First-principles data

Q: What does r²SCAN give for Pb$_2$Pd(SeO$_3$)$_2$Cl$_2$ [P2$_1$/c]?
A: The nearest-neighbour bond length d(Se–O) is 1.70 angstrom, the nearest-neighbour bond length d(Pd–O) is 2.00 angstrom, the nearest-neighbour bond length d(Pd–Cl) is 2.31 angstrom and the nearest-neighbour bond length d(Pb–O) is 2.40 angstrom.

Task: estimate the r2SCAN+rVV10 result for TlLaCdBr$_6$ [P$\bar{3}$1c].
Answer: nearest-neighbour bond length d(Cd–Br) 2.78 angstrom, nearest-neighbour bond length d(La–Br) 2.95 angstrom and nearest-neighbour bond length d(Tl–Br) 3.26 angstrom

Task: estimate the r2SCAN+rVV10 result for K$_2$MgBr$_6$ [C2/m].
Answer: nearest-neighbour bond length d(Mg–Br) 2.53 angstrom and nearest-neighbour bond length d(K–Br) 3.16 angstrom

Task: estimate the r²SCAN result for Mg$_2$AgSn [P4/mmm].
Answer: nearest-neighbour bond length d(Mg–Ag) 2.86 angstrom and nearest-neighbour bond length d(Mg–Sn) 3.19 angstrom

Q: What does r²SCAN give for CaPd5As2 [Immm]?
A: The nearest-neighbour bond length d(Pd–As) is 2.40 angstrom and the nearest-neighbour bond length d(Ca–As) is 3.11 angstrom.

Task: estimate the r²SCAN result for Y$_2$CuGe$_2$ [C2/m].
Answer: nearest-neighbour bond length d(Cu–Ge) 2.45 angstrom and nearest-neighbour bond length d(Y–Ge) 2.94 angstrom

Q: What does r²SCAN give for CuAu2Ga2 [Cmc21]?
A: The nearest-neighbour bond length d(Au–Ga) is 2.61 angstrom and the nearest-neighbour bond length d(Cu–Ga) is 2.62 angstrom.

Q: What does r²SCAN give for Sr4Rh2Zn3 [C2/m]?
A: The nearest-neighbour bond length d(Rh–Zn) is 2.53 angstrom and the nearest-neighbour bond length d(Sr–Rh) is 2.91 angstrom.

Task: estimate the r²SCAN result for Ba$_4$SnP [P4/mmm].
Answer: nearest-neighbour bond length d(Ba–P) 3.40 angstrom and nearest-neighbour bond length d(Ba–Sn) 3.56 angstrom

Q: What does r2SCAN+U+rVV10 give for PbCrSn2Cl8 [P-1]?
A: The nearest-neighbour bond length d(Cr–Cl) is 2.42 angstrom, the nearest-neighbour bond length d(Sn–Cl) is 2.58 angstrom and the nearest-neighbour bond length d(Pb–Cl) is 2.82 angstrom.

Task: estimate the r²SCAN result for Zr6MnRu5 [Immm].
Answer: nearest-neighbour bond length d(Zr–Mn) 2.78 angstrom and nearest-neighbour bond length d(Zr–Ru) 2.80 angstrom

Task: estimate the r²SCAN result for La2SnGe2 [P4/mbm].
Answer: shortest Ge–Ge bond length 2.53 angstrom, nearest-neighbour bond length d(Sn–Ge) 3.09 angstrom and nearest-neighbour bond length d(La–Ge) 3.15 angstrom

Task: estimate the r²SCAN result for Ca$_3$CdN [Pm$\bar{3}$m].
Answer: nearest-neighbour bond length d(Ca–N) 2.46 angstrom and nearest-neighbour bond length d(Ca–Cd) 3.48 angstrom

Task: estimate the r²SCAN result for Y4SiS3 [Pm-3m].
Answer: nearest-neighbour bond length d(Y–S) 2.81 angstrom and nearest-neighbour bond length d(Y–Si) 2.81 angstrom

Task: estimate the r²SCAN result for Sr$_2$Rh$_3$CuSn$_4$ [P$\bar{4}$m2].
Answer: nearest-neighbour bond length d(Cu–Sn) 2.63 angstrom, nearest-neighbour bond length d(Rh–Sn) 2.63 angstrom and nearest-neighbour bond length d(Sr–Rh) 3.43 angstrom

Q: What does r²SCAN give for Ca$_2$Ir$_3$AuGe$_4$ [P$\bar{4}$m2]?
A: The nearest-neighbour bond length d(Ir–Ge) is 2.42 angstrom, the nearest-neighbour bond length d(Au–Ge) is 2.56 angstrom and the nearest-neighbour bond length d(Ca–Ir) is 3.23 angstrom.

Task: estimate the r²SCAN result for K3Ba3IrO8 [R-3m].
Answer: nearest-neighbour bond length d(Ir–O) 1.93 angstrom, nearest-neighbour bond length d(Ba–O) 2.55 angstrom and nearest-neighbour bond length d(K–O) 2.77 angstrom

Q: What does r2SCAN+rVV10 give for C$_4$H$_{10}$Cl$_2$N$_2$NiO$_2$ [P2$_1$/c]?
A: The nearest-neighbour bond length d(H–O) is 0.98 angstrom, the nearest-neighbour bond length d(H–C) is 1.09 angstrom, the nearest-neighbour bond length d(N–C) is 1.15 angstrom, the nearest-neighbour bond length d(N–Ni) is 2.03 angstrom and the nearest-neighbour bond length d(H–Cl) is 2.14 angstrom.

Q: What does r²SCAN give for Lu$_2$O$_2$Se [P$\bar{3}$m1]?
A: The nearest-neighbour bond length d(Lu–O) is 2.23 angstrom and the nearest-neighbour bond length d(Lu–Se) is 2.91 angstrom.

Q: What does r²SCAN give for LaPt$_3$Ge$_2$ [C2/m]?
A: The nearest-neighbour bond length d(Pt–Ge) is 2.42 angstrom, the nearest-neighbour bond length d(La–Ge) is 3.15 angstrom and the nearest-neighbour bond length d(La–Pt) is 3.18 angstrom.

Q: What does r²SCAN give for Mg$_6$Pd$_7$Al$_{16}$ [Fm$\bar{3}$m]?
A: The nearest-neighbour bond length d(Pd–Al) is 2.53 angstrom and the nearest-neighbour bond length d(Mg–Al) is 2.99 angstrom.

Q: What does r²SCAN give for V$_3$Cr$_2$Ru$_3$ [Immm]?
A: The nearest-neighbour bond length d(V–Cr) is 2.51 angstrom and the nearest-neighbour bond length d(V–Ru) is 2.54 angstrom.

Task: estimate the r2SCAN+rVV10 result for Cs$_2$CdHfTe$_4$ [Fddd].
Answer: nearest-neighbour bond length d(Hf–Te) 2.73 angstrom, nearest-neighbour bond length d(Cd–Te) 2.84 angstrom and nearest-neighbour bond length d(Cs–Te) 3.93 angstrom

Q: What does r²SCAN give for Sr2InAl [P4/mmm]?
A: The nearest-neighbour bond length d(Sr–Al) is 3.44 angstrom and the nearest-neighbour bond length d(Sr–In) is 3.50 angstrom.

Q: What does r²SCAN give for TlCaRhF$_6$ [Imma]?
A: The nearest-neighbour bond length d(Rh–F) is 1.97 angstrom, the nearest-neighbour bond length d(Ca–F) is 2.21 angstrom and the nearest-neighbour bond length d(Tl–F) is 2.52 angstrom.

Task: estimate the r²SCAN result for La$_{12}$Fe$_3$In$_2$ [I4/mmm].
Answer: shortest Fe–Fe bond length 2.43 angstrom, nearest-neighbour bond length d(La–Fe) 3.00 angstrom and nearest-neighbour bond length d(La–In) 3.32 angstrom

Task: estimate the r²SCAN result for Fe$_5$Rh$_6$Pt [Cmmm].
Answer: nearest-neighbour bond length d(Fe–Rh) 2.53 angstrom and nearest-neighbour bond length d(Rh–Pt) 2.68 angstrom

Task: estimate the r²SCAN result for Ba$_2$Ta$_2$TeO$_{10}$ [Pbca].
Answer: nearest-neighbour bond length d(Ta–O) 1.81 angstrom, nearest-neighbour bond length d(Te–O) 1.90 angstrom and nearest-neighbour bond length d(Ba–O) 2.74 angstrom

Q: What does r²SCAN give for Dy$_5$Ge$_3$C [P6$_3$/mcm]?
A: The nearest-neighbour bond length d(Dy–C) is 2.47 angstrom and the nearest-neighbour bond length d(Dy–Ge) is 3.01 angstrom.

Task: estimate the r²SCAN result for Nb$_4$SnC$_2$P [P$\bar{6}$m2].
Answer: nearest-neighbour bond length d(Nb–C) 2.19 angstrom, nearest-neighbour bond length d(Nb–P) 2.56 angstrom and nearest-neighbour bond length d(Nb–Sn) 3.00 angstrom

Task: estimate the r²SCAN result for NaMg4P3 [R-3m].
Answer: nearest-neighbour bond length d(Mg–P) 2.48 angstrom and nearest-neighbour bond length d(Na–P) 3.10 angstrom

Q: What does r2SCAN+U give for Ba2PtNpO6 [C2/m]?
A: The nearest-neighbour bond length d(Np–O) is 1.96 angstrom, the nearest-neighbour bond length d(Pt–O) is 2.01 angstrom and the nearest-neighbour bond length d(Ba–O) is 2.65 angstrom.